DFT results

We ran PBEsol+SOC on the (110) L21 TaCo2Al surface (4.2 Å thick film) (remark: doubtful: it includes the strain energy of another functional's geometry) and found that its surface energy σ is 2.39 J m-2.

When the (100) surface of Hf2Co2Au (P4/mbm) (6.9 Å film) is calculated with PBEsol, the surface energy σ is 2.22 J m-2.

When the (10-10) surface of NiAs-type CoS (P63/mmc) (5.7 Å film) is calculated with rev-vdW-DF2 (remark: doubtful: it includes the strain energy of another functional's geometry), the surface energy σ is 0.71 J m-2.

When the (010) surface of Al3PAs2 (Imm2) (17.9 Å film) is calculated with WC, the surface energy σ is 0.86 J m-2.

We ran rev-vdW-DF2 on the (001) Ni3GeSi2 surface (#11) (7.9 Å thick film) (remark: doubtful: it includes the strain energy of another functional's geometry) and found that its surface energy σ is 1.92 J m-2.

We ran r2SCAN on the (110) FeRhPd surface (#129) (3.8 Å thick film) (remark: doubtful: it includes the strain energy of another functional's geometry) and found that its surface energy σ is 2.04 J m-2.

When the (101) surface of Hf4FeSi (P4/mcc) (8.2 Å film) is calculated with r2SCAN+rVV10, the surface energy σ is 2.33 J m-2.

We ran PET-MAD-S 1.6 (machine-learned potential) on the (110) surface of Pd2InGa (P4/mmm) (4.3 Å film) and found that its surface energy σ is 1.00 J m-2.

When the (010) surface plane of Tl2Te3 (dithallium tritelluride) (#15) (12.9 Å thick film) is calculated with MACE-MPA-0 (machine-learned potential), the surface energy σ is 0.14 J m-2.

When the (110) CuGa2AsSe2 surface (#36) (11.9 Å thick film) is calculated with HSE06, the surface energy σ is 0.29 J m-2.

We ran SCAN+rVV10 on the (001) ScSbO4 surface (#14) (13.2 Å thick film) (remark: doubtful: it includes the strain energy of another functional's geometry) and found that its surface energy σ is 1.75 J m-2.

We ran PBEsol on the (100) RhCoP surface (#129) (19.2 Å thick film) and found that its surface energy σ is 2.32 J m-2.

We ran MACE-MPA-0 (machine-learned potential) on the (11-20) Ag6InAl surface (#148) (11.5 Å thick film) and found that its surface energy σ is 0.65 J m-2.

We ran PBEsol on the (100) Ru5Ir4 surface (#139) (4.0 Å thick film) and found that its surface energy σ is 3.31 J m-2.

When the (010) Ni3AgSn2Bi surface (#8) (8.3 Å thick film) is calculated with LDA (remark: doubtful: it includes the strain energy of another functional's geometry), the surface energy σ is 1.15 J m-2.

We ran PET-OMAD-S (machine-learned potential) on the (001) Sr4RhAg surface (#15) (11.5 Å thick film) and found that its surface energy σ is 0.43 J m-2.

We ran HSE12 on the (010) TaPt5 surface (#65) (11.8 Å thick film) (remark: doubtful: it includes the strain energy of another functional's geometry) and found that its surface energy σ is 1.66 J m-2.

When the (10-10) Ti3Pd4In2 surface (#164) (15.4 Å thick film) is calculated with r2SCAN, the surface energy σ is 1.56 J m-2.

When the (010) Cd3S2Se surface (#9) (7.3 Å thick film) is calculated with HSE06, the surface energy σ is 0.32 J m-2.

When the (100) surface of Ti2RuCoSi2 (Pmn21) (3.8 Å film) is calculated with r2SCAN+rVV10, the surface energy σ is 2.64 J m-2.

We ran BEEF-vdW on the (001) Y2PbTe4 surface (#12) (6.8 Å thick film) (remark: doubtful: it includes the strain energy of another functional's geometry) and found that its surface energy σ is 0.57 J m-2.

We ran HSE06 on the (100) La4HfAs5 surface (#79) (4.7 Å thick film) (remark: doubtful: it includes the strain energy of another functional's geometry) and found that its surface energy σ is 1.06 J m-2.

We ran rev-vdW-DF2 on the (110) HfZrAg surface (#107) (9.0 Å thick film) (remark: doubtful: it includes the strain energy of another functional's geometry) and found that its surface energy σ is 2.00 J m-2.

We ran SevenNet-l3i5 (machine-learned potential) on the (001) Sc4FeBi surface (#15) (10.3 Å thick film) and found that its surface energy σ is 1.02 J m-2.

We ran HSE12s on the (10-10) Sc4RhPt2Zn surface (#166) (5.3 Å thick film) (remark: doubtful: it includes the strain energy of another functional's geometry) and found that its surface energy σ is 1.54 J m-2.

We ran HSE06 on the (100) surface of YCoRuGe2 (I-4m2) (4.0 Å film) (remark: doubtful: it includes the strain energy of another functional's geometry) and found that its surface energy σ is 1.51 J m-2.

We ran PBEsol on the (010) K2HSBr surface (#11) (7.2 Å thick film) and found that its surface energy σ is 0.23 J m-2.

When the (100) LuBiO3 surface (#62) (12.2 Å thick film) is calculated with HISS+SOC (remark: doubtful: it includes the strain energy of another functional's geometry), the surface energy σ is 0.91 J m-2.

We ran PBEsol on the (100) MgLaPd2Zn surface (#119) (8.0 Å thick film) and found that its surface energy σ is 1.17 J m-2.

When the (10-10) Hf3Ir3GaGe2 surface (#189) (22.5 Å thick film) is calculated with HSEsol (remark: doubtful: it includes the strain energy of another functional's geometry), the surface energy σ is 2.96 J m-2.

We ran SCAN+rVV10 on the (100) SrIr2Si2 surface (#129) (6.2 Å thick film) (remark: doubtful: it includes the strain energy of another functional's geometry) and found that its surface energy σ is 1.66 J m-2.

We ran HSE12 on the (11-20) RbCaCO3F surface (#187) (12.8 Å thick film) (remark: doubtful: it includes the strain energy of another functional's geometry) and found that its surface energy σ is 0.42 J m-2.